According to r2SCAN, a CrSi/AlGaN2 (0001) Schottky junction has an interface energy of 1.60 J/m².

According to r²SCAN+rVV10 shifted to the HSE06 gap, C4N5S3 (space group No. 2) has a refractive index at 589 nm of 3.02.